First-principles data

Mg2Ge2SbP3 (C2) | DFT-r2SCAN | crystal density: 3.52 g/cm³ | energy relative to competing phases: 74 meV per atom | cohesion energy: 3.29 eV atom⁻¹
V6RhSi (Pm-3) | r2SCAN+rVV10 | shear modulus: 107 GPa | elastic modulus: 276 GPa
Mg1 O3 Se1 (R3̄, no. 148) | DFT-r2SCAN | volume per atom: 13 Å³/atom
cadmoselite (CdSe) | AMSET without the carriers' screening of phonons (r2SCAN's bands fitted to HSE06's, with spin-orbit coupling) | relative contribution of polar optical phonons to electron scattering in the pure crystal at 600 K: 96 % | best-to-worst-axis S²σ ratio at 600 K from AMSET, at the electron concentration that maximizes the best-axis S²σ: 1.1 | n-type PF_max at 600 K (AMSET, best axis): 4.1 μW/(cm K²) | σ (AMSET, ne = 10¹⁹ cm⁻³, T = 600 K): 193 S/cm | electron mobility at n = 10¹⁹ cm⁻³ and 600 K (AMSET): 121 cm²/Vs
Ga2 Se1 Si1 (I4̄2d, no. 122) | DFT-HSE06 | volume per atom: 23 Å³/atom
SrTiN2 (P4/nmm) | DFT-r2SCAN | electronic contribution to the dielectric constant from r2SCAN: 7.28
cryolite-type Na₃CrF₆ | r2SCAN+U | calculated minimum direct band gap: 4.23 eV
F6 Mg1 Si1 (R3̄, no. 148) | DFT-r2SCAN | volume per atom: 11 Å³/atom
Hg4 Se3 Te1 (R3m, no. 160) | r2SCAN+rVV10 | compression modulus: 50 GPa
Cs2 Mn1 Te2 (Ibam, no. 72), temperature: 300 | DFT-HSE06 | relative weight of the four-phonon channel in the scattering of phonons that carry heat, from HSE06-based Boltzmann transport at 300 K: 16.3 % | phonon MFP at 50% of cumulative κL at 300 K from the HSE06 Boltzmann transport equation: 12.3 nm
Na2 O1 (Fm3̄m, no. 225), temperature: 300 | Boltzmann equation in PET-MAD, on a structure that the potential relaxed and DFT didn't | coherence (tunnelling) conductivity normalised to total κL at 300 K (BTE, MLIP force constants): 3.69 % | Γ_4ph/Γ_total of heat-carrying modes (300 K, BTE, ML potential): 13.5 % | phonon mean-free-path at a normalised accumulated thermal conductivity of 0.5 at 300 K (Peierls–Boltzmann equation, ML interatomic potential): 17.8 nm | κL along a at 300 K (MLIP, BTE): 9.58 W/(m·K) | MLIP-based phonon thermal conductivity in the b direction at 300 K from Boltzmann transport theory: 9.58 W/(m·K) | phonon thermal conductivity along the c axis at 300 K from the BTE with an ML potential: 9.58 W/(m·K)
Bi2 O9 Si3 (P6₃/m, no. 176) | AMSET without the carriers' screening of phonons (r2SCAN's bands fitted to HSE06's, with spin-orbit coupling) | AMSET hole drift mobility at T = 600 K: 1 cm²/Vs | AMSET power factor S²σ at optimal hole doping at 600 K: 1.8 μW/(cm K²) | p-type Seebeck coefficient S (10¹⁹ cm⁻³, 600 K, AMSET): 447 μV/K | p-type zT_max at 600 K for an assumed κ_lat: 0.10 | AMSET hole mobility along the second-best axis at 600 K: 1 cm²/Vs | hole POP scattering rate at 600 K (undoped crystal): 664.8 per ps
O6 Sr3 W1 (P2₁/c, no. 14) | r2SCANh | total (electronic + ionic) dielectric constant: 20
O'3-NaNiO2 (C2/m) | r2SCAN+U with the gap of HSE06, with independent particles | imaginary part of the film's refractive index at 365 nm: 0.17 | refractive index n of the film at 365 nm: 2.67
ScGe2 (Cmcm), (150) surface | DFT-r2SCAN | surface energy: 1.1 J/m²
Ag2CdSnSe2S2 (C2), (100) surface | r2SCAN+rVV10 (remark: may be polar) | surface energy: 0.9 J/m²